A surface Ru atom (bonded to 3 H and 9 Ru, and to N of the adsorbate; 0.1 Å above the adsorbate-free surface's top heavy atom) beside intact adsorbed 1,2,4-triazole on Ru(0001)-(1×1)-H with H in all fcc hollows (θ = 0.99 nm⁻²) was studied in r²SCAN on r²SCAN+rVV10 geometries, where its Bader charge of Ru (ground state) equals 0.30 e and its Bader charge of Ru (with the core hole, counting its charge) equals -0.01 e.